First-principles data

gas-phase dissociative ionization e⁻ + Ti(SiMe3)Cl3 → TiCl3⁺ + SiMe3 + 2 e⁻ by r2SCAN-D4//ωB97X-D3(BJ) (remark: not checked against measurements) → thermodynamic threshold (T = 0 K) 10.56 eV
amorphous In-Ga-O with In:Ga = 1:1, O atom (neighbours Ga at 1.93 Å (which has 5 O), In at 2.04 Å (5 O), In at 2.05 Å (5 O); 2.11 Å from the defect) at an O vacancy (charge +1; the missing O was bonded to 3 In; nearest metals In at 2.0 Å, In at 2.1 Å, In at 2.5 Å, Ga at 3.4 Å and In at 3.4 Å) by LAK on r2SCAN geometries (remark: a learned potential made the glass; this form is never the stable one in HSE06) → s contribution to the local spin moment in the PAW sphere 0.005 electrons, α minus β p-electron population in the atom's PAW sphere 0.046 electrons
amorphous mixed oxide of indium, gallium and zinc in the atomic proportions 2:1:2, In atom (bonded to 6 O; 2.91 Å from the defect) at interstitial H (charge -1; as a hydroxyl; nearest metals Ga at 2.3 Å, In at 2.4 Å, Zn at 2.7 Å, In at 2.7 Å and Zn at 2.8 Å) by r²SCAN (remark: not checked against measurements; a learned potential made the glass; it may ionize in a larger cell; metals trap two of the electrons, and in HSE06 such forms are almost never as stable as charge +1; without the cell's charged background, about 0.2 eV higher per unit of positive charge; with the core hole its sign may differ) → initial-state chemical shift of the In 1s binding energy from its mean in the defect-free film 0.20 eV, ΔE_B(In 1s, initial state) with respect to the same site in the defect-free cell 0.03 eV
SiH2Cl2 on the Si-terminated C49-TiSi2(021) surface (a < c < b) by r2SCAN+rVV10//rev-vdW-DF2 (remark: the same calculation in rev-vdW-DF2 missed its lab check; some starts fell apart, so it may be short-lived) → binding energy to the surface (negative if bound) -0.33 eV, E_f [HCl(g)/SiH4(g)/H2(g) reference] -2.00 eV
Si–C bond scission in SiF3-CH3, a molecular model of low-k organosilicate glass, via acidic hydrolysis with H3O⁺ in water, 6 additional explicit H₂O, etchant at 1 mol L⁻¹, associative reaction path by r2SCAN-D4/SMD//B3LYP-D4 (remark: this method missed its lab check; the change with temperature is unreliable; probably too high, as the hydronium must stay beside the bond) → decadic logarithm of the Eyring–Polanyi rate per bond in s⁻¹ at 80 °C with etchant at 1 mol dm⁻³ -9.2, decadic logarithm of the Eyring–Polanyi rate per bond in s⁻¹ at 160 °C with etchant at 1 mol dm⁻³ -7.0
IGZO (P2/m, no. 10), fluorine interstitial, Ga and Zn ordered in rows, charge +2, spin 3/2, about Cs symmetry, nucleus: O with 1 Ga at 1.90 Å and 2 Zn at 2.03 Å, with the most spin by HSE → a_iso(¹⁷O) -17.8 MHz, oxygen-17 anisotropic hyperfine constant b, defined by A∥ = a + 2b -33.1 MHz, ¹⁷O C_Q -9.21 MHz, asymmetry parameter η 0.22, local spin population from Voronoi analysis 0.623 electrons, atomic s spin population ρ_s (PAW sphere) 0.011 electrons
reaction Nb(CH3O)5(g) + 2 SiH2Cl2(g) → NbSi2(s) + 5 HCHO(g) + 5/2 H2(g) + 4 HCl(g) by ωB97M(2) with measured sublimation enthalpies and rev-vdW-DF2's formation energy of the solid (remark: the same calculation in ωB97M-V missed its lab check) → ΔH_298K for the reaction 8.91 eV
gas-phase reaction CH3C(O)OH + Si(CH3)(OSiH3)3 → CH4 + Si(OSiH3)3(OC(O)(CH3)), second reactant: a molecular model of a methyl; surface modeled: a low-k organosilicate by PW6B95-D3(BJ)//ωB97X-D3(BJ) (remark: not checked against measurements) → ΔH_rxn at 298 K -109.2 kJ mol⁻¹
gas-phase dissociative ionization e⁻ + TeCl(NEtMe) → Te(NEtMe) + Cl⁺ + 2 e⁻ by r2SCAN-D4//ωB97X-D3(BJ) (remark: not checked against measurements) → thermodynamic threshold (T = 0 K) 15.75 eV
the reaction HF* → F* + H* on Si-terminated TaSi2(10-12) by r2SCAN+rVV10//rev-vdW-DF2 (remark: the same calculation in rev-vdW-DF2 missed its lab check) → E_TS − E_IS, with the adsorbed reactant as initial state 0.14 eV, energy of the activated complex relative to the reactant in the gas phase -0.09 eV
substitutional La_Hf defect at the (010) 180° domain wall of Pca2_1 Hf0.5Zr0.5O2, same tetragonal pattern in both domains, no polar-layer offset, cation species alternating by plane along [001], defect charge -1, site (0, 0, 0) of the nonpolar parent cell, wall area per defect 53 Å² by r2SCAN on r2SCAN+rVV10 geometries (remark: not checked against measurements; uncorrected for its images' field, which can attract the wall) → magnitude of the energy change of the defect from one domain to the other 0.001 eV
the gas-phase dissociative electron attachment e⁻ + Rh(dmae) → Rh + dmae⁻, dmae: 2-dimethylaminoethoxo by B2GP-PLYP-D3(BJ)//ωB97X-D3(BJ) (remark: not checked against measurements; a ground state's spin is unsure; an atom's spin-orbit lowering may be too small) → thermodynamic threshold (T = 0 K) 1.53 eV
zinc blende indium(III) phosphide, phosphorus-site selenium, net charge +1 per defect, number density 1 x 10^20/cm^3, scattering by free charge carriers excluded by HSE06 (partly with r2SCAN force constants) + T-matrix and Boltzmann transport (remark: the same calculation in r2SCAN missed its lab check on dopants that give free carriers; the defect's scattering is probably a little low) → κ_ph at T = 200 K 54.3 W/mK, κ_ph at T = 400 K 29.2 W/mK, κ_ph at T = 600 K 19.6 W/mK
TiN(111) bearing a full monolayer of O on the next N sites, one third of them capped with H, vs. amorphous SiO2 at 4.1 OH/nm², initial uptake of tricarbonyl(trimethylenemethane)ruthenium after the inhibitor (dimethylamino)trimethylsilane (100 Pa; a full layer wherever it stays), partial pressure of the precursor: 10 Pa by transition-state theory on optB88-vdW//r2SCAN+rVV10 (no better than guessing on published processes) (remark: r2SCAN+rVV10 missed its lab check on sticking probabilities; first steps on ideal surfaces, not a film's selectivity; one patch of a glass that a learned potential made; the limits are for a further step that takes 1 s or no time; the reference surface relaxed to a lower form; the slab has a lower form; this approach missed its lab check on selectivity; uptake on SiO2 is rough; uptake on oxidised TiN is rough) → log₁₀ of uptake rate on oxidized TiN over SiO2 (lower limit, 150 °C) 19.3, log₁₀ of uptake rate on oxidized TiN over SiO2 (lower limit, 250 °C) 15.7, upper limit of log10 of the uptake rate on oxidized TiN over that on SiO2 at 150 °C 23.8, upper limit of log10 of the uptake rate on oxidized TiN over that on SiO2 at 250 °C 20.3
gas-phase reaction WH2Cp2 → WHCp2 + H by ωB97M(2)//PBE0-D3(BJ) (remark: not checked against measurements) → enthalpy of reaction at 298 K 318.4 kJ mol⁻¹
polar orthorhombic (Pca21) Hf0.5Zr0.5O2 with Y on 3.12% of the cation sites and Ta on 3.12% of the cation sites, stress-free, one Hf15Zr15YTaO64 SQS, monodomain, 1 = long axis, 3 = polarization direction with fluorite as the nonpolar reference by r2SCAN+rVV10 (remark: not checked against measurements) → piezoelectric coefficient e33 -1.55 C/m², piezoelectric coefficient e31 -1.71 C/m², piezoelectric coefficient e32 -1.66 C/m², piezoelectric coefficient e15 -0.25 C/m², piezoelectric coefficient e24 0.69 C/m²